Simulation summary

Formula; Symmetry; Case; Theory; Result
tetragonal In4Pt; P4/nbm; -; DFT (PBEsol); "lattice constant a 6.323 Å; lattice constant c 5.797 Å; density 9.375 g/cm³; mean distance to the nearest neighbour 2.773 Å; shortest distance between two atoms 2.773 Å"
Ta3Au; P4/mmm; -; r2SCAN meta-GGA; "lattice constant a 3.376 Å; lattice constant c 6.244 Å"
MgCd2Hg2Te5; Cm; Au substituting for Hg (site 1 of 2), 1 in 6; r2SCAN meta-GGA; "lattice constant a 15.29 Å; lattice constant b 4.604 Å; lattice constant c 11.29 Å; mean distance from the doped site to its 4 nearest neighbours 2.733 Å; change in volume per atom -1.189 %"
trigonal AlCo2Si2; P-3m1; Mg_Si center, x_Mg = 8.33%; r2SCAN meta-GGA; "lattice constant a 3.909 Å; lattice constant c 4.632 Å; mean distance from the doped site to its 11 nearest neighbours 2.627 Å; change in volume per atom 1.904 %"